First-principles data

monoclinic K$_3$BO$_3$ in P2$_1$/c, no. 14, hydrogen interstitial defect; the study of a defect in DD-RSH-CAM (on r²SCAN+rVV10's structures); interstitial H donor level below the CBM (DD-RSH-CAM) 2.57 eV; acceptor charge transition level (CTL) of the defect above E$_V$ in DD-RSH-CAM 4.92 eV; distance of the deepest charge transition level from the closer band edge, calculated with DD-RSH-CAM 2.57 eV